Computed values

When RuPtCuAl3 (I4/mmm) is calculated with LAK (remark: doubtful: it includes the strain energy of another functional's geometry), the mixing enthalpy with respect to P4/mmm Ru2CuAl3 and P4/mmm Pt2CuAl3 is -46.42 meV per atom.